Computed values

Calculations on tricarbonyl(trimethylenemethane)ruthenium adsorbed on a full inhibitor layer of butanethiol (bound by BuSH + F* → C4H9S* + HF; 4.2 per nm²) on a-HfO$_{2}$ with 6.7 F/nm² (surface cell area 1.19 nm²) with r²SCAN+rVV10 (remark: not checked against measurements; one patch of a glass that a learned potential made; the slab has a lower form) yield a ΔE$_{ads}$ for the molecularly adsorbed state (negative = stable) of -0.69 eV.